Calculated properties

formula & space group & case & method & computed electronic band gap [eV] & experimental value \\
\hline
Au₂O₄Sr & No. 88 & - & r2SCAN+D3(BJ) & 2.0 & - \\
Cu₂ScZn & No. 225 & - & DFT-r2SCAN & 0.0 & - \\
Br₂CaH₄O₂ & No. 12 & - & B3LYP & 6.2 & - \\
Heusler Co₂MnTi & No. 225 & keeping the MnCo₂Sn lattice & PBEsol+DMFT & 0.0 & - \\
HgF2 & Fm-3m & - & DFT (LDA) & 0.6 & - \\
BGa₂P₃ & No. 36 & - & DFT-PBEsol & 1.0 & - \\
BLi & No. 194 & keeping the IrB lattice & PBEsol+SOC & 0.0 & - \\
TiSi & P4/mmm & on the lattice of TiAl & DFT-HSE06 & 0.0 & unstrained TiSi (Pnma): band gap = 0 eV (metallic, no gap) \\
AgLiNb₂Pd₂ & No. 38 & keeping the Zr₂Pd₂LiAg lattice & DFT (LDA) & 0.0 & - \\
Lu2RuAgC & P4/mmm & on the lattice of La2RuAgC & DFT-HSE06 & 0.0 & - \\
AsS₂Te & No. 1 & - & rMGGAC & 1.1 & - \\
stannite Cu2ZnSiTe4 & I-42m & +1.5% uniaxial strain along [110] & GLLB-SC & 0.7 & unstrained Cu2ZnSiTe4 (stannite, I-42m): band gap = 1.47 eV (300 K, direct) \\